Calculated properties

With hybrid DFT (HSE06), we obtain for In₂SbAsS₆Se₂ (space group P1, No. 1) an electron effective mass m* of 0.44 m_0.
With DFT (r2SCAN), we obtain for Na₄K₂I₅Cl (space group C2/m, No. 12) (on the lattice of Na4Ag2I5Cl) an electron effective mass m* of 0.33 m_0.
With DFT (r2SCAN), we obtain for SrGeOSe₂ (space group P2₁2₁2₁, No. 19) an electron effective mass m* of 0.36 m_0.
With DFT (r2SCAN), we obtain for Ga₂Al₅P₄As₃ (space group R3m, No. 160) an electron effective mass m* of 0.34 m_0.
With hybrid DFT (HSE06), we obtain for tetragonal AgGaS₂ (+2.4% biaxial strain in the (100) plane) an electron effective mass m* of 0.19 m_0.
Calculations on ordered MgSb₀.₅As₁.₅ (space group Cmc2₁, No. 36) with WC (remark: doubtful) yield an electron effective mass m* of 0.38 m_0.
Calculations on GaBN₂ (space group R3m, No. 160) with TASK yield an electron effective mass m* of 0.41 m_0.
With HISS, we obtain for C₄H₁₁NO₂S (space group Pmn2₁, No. 31) an electron effective mass m* of 1.05 m_0.
Calculations on C₉H₉NO₂ (space group P1̄, No. 2) (+1.2% biaxial strain in the (001) plane) with r2SCAN+D3(BJ)-ATM (remark: doubtful) yield an electron effective mass m* of 1.57 m_0.
Calculations on C₂H₆Zn (space group P2₁/c, No. 14) with TASK yield an electron effective mass m* of 1.19 m_0.
When unstrained ZnO (wurtzite, P63mc) is measured, the electron mass is 0.23 m_e (band mass, high-frequency limit, cyclotron resonance). With PBEsol+D3(BJ), we obtain for rock-salt ZnO (space group Fm3̄m, No. 225) (-0.5% uniaxial strain along [111]) an electron effective mass m* of 0.19 m_0.
Calculations on C₄H₅IN₂O (space group P1̄, No. 2) with rVV10 (remark: doubtful) yield an electron effective mass m* of 1.36 m_0.
With DFT (PBEsol), we obtain for LaHfNO₂ (space group Pmma, No. 51) an electron effective mass m* of 0.51 m_0.
With OFR2, we obtain for YAuOS (space group Cmme, No. 67) (+2% biaxial strain in the (001) plane) an electron effective mass m* of 0.88 m_0.
Calculations on MgMnSe2 (space group P-4m2) (+2% biaxial strain in the (001) plane) with DFT-LDA yield an electron effective mass m* of 2.79 m_0.
Calculations on Sr₂MgS₃ (space group P3̄m1, No. 164) with WC yield an electron effective mass m* of 0.43 m_0.
With HSE06+D3, we obtain for C₄H₉NS₃ (space group P2₁2₁2₁, No. 19) an electron effective mass m* of 1.57 m_0.
Calculations on NaLiSn4Cl10 (space group I422) with DFT (r2SCAN) yield an electron effective mass m* of 0.64 m_0.
With DFT (r2SCAN), we obtain for monoclinic Ba₂BiTaO₆ (-4.5% uniaxial strain along [010]) an electron effective mass m* of 0.50 m_0.
Calculations on CsKInBi (space group R3m, No. 160) with LAK yield an electron effective mass m* of 0.56 m_0.
Calculations on BaSrZnP2 (space group Cmc21) with DFT (r2SCAN) yield an electron effective mass m* of 0.35 m_0.
With rSCAN, we obtain for Cs3Cl2Br (space group P-6m2) (+1.6% uniaxial strain along [0001], other dimensions held) an electron effective mass m* of 0.41 m_0.
With DFT (PBEsol), we obtain for NaHSe (space group P21/m) (+0.75% shear strain between [001] and [010]) an electron effective mass m* of 0.26 m_0.
With DFT (PBEsol), we obtain for Pb₄Zn₄Se₂Te₃S₃ (space group Pm, No. 6) (remark: doubtful: the gap is so narrow that the bands may be inverted) an electron effective mass m* of 0.36 m_0.